Compound & Space group & Functional & Result & experimental value \\
\hline
Zn$_{2}$AgF$_{6}$ & C2/m & r2SCAN shifted to the HSE06 gap & static refractive index n(0) 1.75; electronic dielectric constant 3.07; RI at 589 nm 1.95; long-wavelength birefringence 0.163; Δn(589 nm) 0.167; photon energy hν at the 1 per micron onset of direct absorption 2.32 eV & - \\
PuGd$_{6}$O$_{12}$ & R-3 & r2SCAN shifted to the HSE06 gap & static refractive index n(0) 2.06; electronic dielectric constant 4.26; RI at 589 nm 2.12; long-wavelength birefringence 0.049; Δn(589 nm) 0.054; V-number 23 & - \\
ordered NbSI$_{0.5}$Cl$_{0.5}$ & Imm2 & r2SCAN shifted to the HSE06 gap & static refractive index n(0) 3.02; electronic dielectric constant 9.12; RI at 589 nm 3.43; long-wavelength birefringence 0.261; Δn(589 nm) 1.716; photon energy hν at the 1 per micron onset of direct absorption 0.92 eV & - \\
PuLiBr$_{6}$ & C2/m & r2SCAN+rVV10 shifted to the HSE06 gap & static refractive index n(0) 2.29; electronic dielectric constant 5.23; RI at 589 nm 2.20; long-wavelength birefringence 0.117; Δn(589 nm) 0.401; photon energy hν at the 1 per micron onset of direct absorption 1.48 eV & - \\
IrICl$_{2}$ & P-1 & r2SCAN+rVV10 shifted to the HSE06 gap & static refractive index n(0) 2.37; electronic dielectric constant 5.64; RI at 589 nm 2.54; long-wavelength birefringence 0.310; Δn(589 nm) 0.392; photon energy hν at the 1 per micron onset of direct absorption 2.80 eV & - \\
Ba4Nd2Cd3Se10 & Cmc21 & r2SCAN+rVV10 shifted to the HSE06 gap & static refractive index n(0) 2.48; electronic dielectric constant 6.16; RI at 589 nm 2.69; long-wavelength birefringence 0.045; Δn(589 nm) 0.064; photon energy hν at the 1 per micron onset of direct absorption 2.47 eV & - \\
GaAcSe$_{2}$ & P2$_{1}$/m & r2SCAN+rVV10 shifted to the HSE06 gap & static refractive index n(0) 3.04; electronic dielectric constant 9.25; RI at 589 nm 3.49; long-wavelength birefringence 0.176; Δn(589 nm) 0.369; photon energy hν at the 1 per micron onset of direct absorption 2.56 eV & - \\
Zn$_{4}$KSbO$_{7}$ & P6$_{3}$mc & r2SCAN shifted to the HSE06 gap & static refractive index n(0) 1.90; electronic dielectric constant 3.60; RI at 589 nm 1.96; long-wavelength birefringence 0.008; Δn(589 nm) 0.010; V-number 15 & - \\
PaTmGe$_{2}$O$_{8}$ & I-4m2 & r2SCAN shifted to the HSE06 gap & static refractive index n(0) 1.92; electronic dielectric constant 3.70; RI at 589 nm 1.96; long-wavelength birefringence 0.079; Δn(589 nm) 0.085; V-number 35 & - \\
SrFe$_{2}$O$_{7}$B$_{2}$ & R32 & r2SCAN+U shifted to the HSE06 gap & static refractive index n(0) 1.68; electronic dielectric constant 2.81; RI at 589 nm 1.71; long-wavelength birefringence 0.080; Δn(589 nm) 0.097; V-number 27 & - \\
C$_{2}$H$_{8}$N$_{2}$O$_{7}$V$_{2}$Zn$_{2}$ & P2$_{1}$ & r2SCAN+U+rVV10 shifted to the HSE06 gap & static refractive index n(0) 1.88; electronic dielectric constant 3.52; RI at 589 nm 1.92; long-wavelength birefringence 0.056; Δn(589 nm) 0.061; V-number 28 & - \\
CrPbLi$_{4}$O$_{6}$ & C2 & r2SCAN shifted to the HSE06 gap & static refractive index n(0) 2.09; electronic dielectric constant 4.36; RI at 589 nm 2.20; long-wavelength birefringence 0.239; Δn(589 nm) 0.350; photon energy hν at the 1 per micron onset of direct absorption 2.74 eV & - \\
Al$_{2}$O$_{3}$ & Pm & r2SCAN shifted to the HSE06 gap & static refractive index n(0) 1.60; electronic dielectric constant 2.57; RI at 589 nm 1.61; long-wavelength birefringence 0.018; Δn(589 nm) 0.018; V-number 75 & Al2O3 (corundum, R-3c): size of the birefringence = 0.008 (ruby and sapphire varieties); Al2O3 (phase not stated): electronic permittivity = 3.1; Al2O3 (ruby, R-3c): refractive index = 1.77 (ruby) \\
UPb$_{2}$S$_{4}$ & Pbam & r2SCAN+rVV10 shifted to the HSE06 gap & static refractive index n(0) 2.75; electronic dielectric constant 7.57; RI at 589 nm 3.08; long-wavelength birefringence 0.167; Δn(589 nm) 0.250; photon energy hν at the 1 per micron onset of direct absorption 2.13 eV & - \\
Re$_{2}$AgNaO$_{8}$ & C2/m & r2SCAN+rVV10 shifted to the HSE06 gap & static refractive index n(0) 1.99; electronic dielectric constant 3.98; RI at 589 nm 2.05; long-wavelength birefringence 0.151; Δn(589 nm) 0.183; V-number 22 & - \\
PrLa$_{2}$Rb$_{3}$Te$_{6}$ & C2/m & r2SCAN+rVV10 shifted to the HSE06 gap & static refractive index n(0) 2.43; electronic dielectric constant 5.91; RI at 589 nm 2.72; long-wavelength birefringence 0.152; Δn(589 nm) 0.264; photon energy hν at the 1 per micron onset of direct absorption 2.71 eV & - \\